Co1 Cu1 in Pm-3m, at p = 10 GPa by LDA (remark: doubtful: it includes the strain energy of another functional's geometry) -> enthalpy relative to the Cmmm phase 62.32 meV atom⁻¹
vanadium pentasulfide in Pmmn, at p = 1.5 GPa by PBE -> enthalpy relative to the Cmmm phase -82.27 meV atom⁻¹